Calculated properties

With HSE, we obtain for Hf2LaRbO6 (I-42m, #121) a theoretical least direct gap of 5.53 eV.

Calculations on AuKTe (Pmma, #51) with HSE yield a theoretical least direct gap of 2.13 eV.

With HSE, we obtain for Na3LaBr6 (P-31c) a theoretical least direct gap of 5.77 eV.

With HSE, we obtain for VRbN2 (I-42d, #122) a theoretical least direct gap of 1.47 eV.